r2SCAN run on Cr2TiS4 [#8] finished: splitting between the top valence band and the next same-spin band = 0.28 eV
r2SCAN+U run on AcNiF6 [C2/m] finished: splitting between the top valence band and the next same-spin band = 0.99 eV, E_VBM − E_VBM(opposite spin) = 0.91 eV
r2SCAN+U+rVV10 run on FeBr3 [#148] finished: splitting between the top valence band and the next same-spin band = 0.00 eV
r2SCAN+U run on DyCrTeO6 [#163] finished: splitting between the top valence band and the next same-spin band = 0.00 eV
r2SCAN run on CaBiRuO6 [#163] finished: splitting between the top valence band and the next same-spin band = 0.00 eV
r2SCAN run on AgHgF4 [#140] finished: splitting between the top valence band and the next same-spin band = 0.00 eV
r2SCAN+U run on MnVO4 [#63] finished: splitting between the top valence band and the next same-spin band = 0.56 eV
r2SCAN run on Li3Mg2ReO6 [#12] finished: splitting between the top valence band and the next same-spin band = 0.00 eV